Relaxed structures from a DFT study of the ligand transfer F* + GeCl4 → Cl* + GeFCl3, which hands Cl to a top Ga atom (originally bonded to 5 F) on GaF3(01-12) at its fivefold site

They can include metastable forms and reference structures, such as a clean host or a free molecule. Learned potentials proposed many of the starting structures, and made any amorphous part.

A slab (ClF143Ga48), relaxed in r2SCAN+rVV10 with the first 56 atoms held:
192
Lattice="14.2072 0 0 0.9766 14.1736 0 0 0 27.5" pbc="T T F"
F 6.819 0.623 6
F 13.922 0.623 6
F 3.511 4.167 6.001
F 10.614 4.166 6
F 7.306 7.71 6
F 14.411 7.71 6
F 3.999 11.253 6
F 11.103 11.253 6
F 2.131 0.551 7.268
F 9.235 0.551 7.268
F 4.355 1.89 7.332
F 11.459 1.89 7.331
F 5.927 4.095 7.269
F 13.031 4.095 7.268
F 1.047 5.433 7.332
F 8.151 5.433 7.331
F 2.62 7.638 7.269
F 9.723 7.638 7.268
F 4.843 8.977 7.332
F 11.947 8.977 7.331
F 6.415 11.182 7.269
F 13.519 11.181 7.269
F 1.536 12.52 7.332
F 8.639 12.52 7.331
Ga 0.254 0.226 7.605
Ga 7.357 0.226 7.605
Ga 4.05 3.77 7.606
Ga 11.153 3.77 7.605
Ga 0.742 7.313 7.606
Ga 7.846 7.313 7.605
Ga 4.538 10.857 7.605
Ga 11.642 10.857 7.605
Ga 3.792 0.278 8.02
Ga 10.896 0.278 8.02
Ga 0.484 3.821 8.02
Ga 7.588 3.821 8.02
Ga 4.28 7.365 8.02
Ga 11.384 7.365 8.02
Ga 0.973 10.908 8.02
Ga 8.076 10.908 8.02
F 7.137 2.047 8.249
F 14.241 2.047 8.249
F 2.252 3.317 8.225
F 9.355 3.317 8.225
F 3.829 5.591 8.25
F 10.933 5.591 8.249
F 6.048 6.86 8.226
F 13.151 6.86 8.225
F 7.626 9.134 8.249
F 14.729 9.134 8.25
F 2.74 10.403 8.225
F 9.844 10.403 8.225
F 4.318 12.678 8.249
F 11.421 12.678 8.249
F 6.536 13.947 8.225
F 13.639 13.947 8.225
F 4.571 3.446 9.466
F 11.675 3.448 9.466
F 1.264 6.99 9.465
F 8.367 6.991 9.466
F 5.06 10.534 9.466
F 12.163 10.535 9.466
F 1.753 14.077 9.465
F 8.856 14.077 9.466
F 3.422 0.877 9.712
F 10.525 0.877 9.711
F 7.219 4.42 9.711
F 14.328 4.413 9.717
F 3.91 7.964 9.711
F 11.011 7.965 9.71
F 7.706 11.507 9.711
F 14.81 11.507 9.711
F 5.772 0.884 10.862
F 12.875 0.884 10.86
F 1.019 2.241 10.884
F 8.121 2.241 10.875
F 2.463 4.427 10.869
F 9.568 4.429 10.863
F 4.813 5.784 10.872
F 11.915 5.785 10.873
F 6.259 7.971 10.862
F 13.362 7.973 10.859
F 1.505 9.327 10.873
F 8.607 9.328 10.875
F 2.952 11.513 10.863
F 10.055 11.516 10.861
F 5.301 12.87 10.876
F 12.404 12.872 10.875
Ga 0.472 0.465 11.218
Ga 7.576 0.465 11.22
Ga 4.268 4.008 11.219
Ga 11.372 4.009 11.22
Ga 0.959 7.551 11.217
Ga 8.062 7.552 11.219
Ga 4.756 11.094 11.221
Ga 11.859 11.097 11.22
Ga 4.029 0.469 11.481
Ga 11.133 0.472 11.481
Ga 0.723 4.013 11.497
Ga 7.826 4.014 11.481
Ga 4.516 7.555 11.481
Ga 11.619 7.559 11.478
Ga 1.209 11.099 11.481
Ga 8.313 11.101 11.481
F 2.22 0.046 11.825
F 9.324 0.049 11.827
F 3.737 2.297 11.841
F 10.838 2.3 11.839
F 6.017 3.592 11.825
F 13.118 3.592 11.829
F 0.424 5.845 11.838
F 7.53 5.842 11.84
F 2.708 7.135 11.825
F 9.81 7.136 11.825
F 4.223 9.384 11.841
F 11.324 9.387 11.838
F 6.504 10.679 11.827
F 13.607 10.679 11.826
F 0.916 12.927 11.839
F 8.019 12.929 11.84
F 0.104 1.094 12.987
F 7.212 1.1 12.99
F 3.907 4.646 12.986
F 11.007 4.644 12.991
F 0.597 8.189 12.986
F 7.696 8.186 12.989
F 4.39 11.727 12.991
F 11.493 11.733 12.988
F 4.572 0.124 13.234
F 11.67 0.131 13.236
F 8.365 3.672 13.236
F 5.057 7.214 13.235
F 12.154 7.216 13.232
F 1.748 10.755 13.236
F 8.852 10.759 13.236
F 1.248 3.684 13.256
F 2.484 1.008 14.444
F 6.279 4.562 14.449
F 2.97 8.1 14.446
F 13.867 11.645 14.448
F 9.585 1.017 14.457
F 4.868 2.43 14.47
F 11.964 2.437 14.477
F 13.382 4.563 14.455
F 1.546 5.975 14.474
F 8.655 5.979 14.475
F 10.068 8.106 14.451
F 5.345 9.519 14.481
F 12.444 9.525 14.466
F 6.764 11.644 14.45
F 2.042 13.057 14.477
F 9.143 13.065 14.477
Ga 0.682 0.68 14.673
Ga 7.783 0.689 14.681
Ga 4.479 4.227 14.674
Ga 11.579 4.234 14.682
Ga 1.169 7.775 14.675
Ga 8.267 7.775 14.68
Ga 4.962 11.317 14.682
Ga 12.065 11.322 14.679
Ga 4.283 0.67 15.093
Ga 11.389 0.673 15.097
Ga 0.967 4.224 15.149
Ga 8.079 4.215 15.096
Ga 4.769 7.752 15.096
Ga 11.868 7.763 15.091
Ga 1.46 11.297 15.097
Ga 8.565 11.301 15.096
F 6.138 0.237 15.373
F 13.242 0.231 15.365
F 0.52 2.352 15.425
F 7.626 2.364 15.436
F 2.834 3.764 15.352
F 9.934 3.782 15.373
F 4.313 5.9 15.433
F 11.419 5.912 15.434
F 6.623 7.321 15.372
F 13.723 7.335 15.353
F 1.013 9.446 15.437
F 8.11 9.449 15.435
F 3.317 10.867 15.374
F 10.42 10.87 15.372
F 4.808 12.992 15.437
F 11.909 12.996 15.435
F 3.92 1.242 16.695
F 11.038 1.239 16.703
F 7.719 4.783 16.7
F 4.407 8.315 16.701
F 11.525 8.335 16.697
F 1.09 11.856 16.701
F 8.205 11.865 16.701
Cl 0.571 4.86 17.148
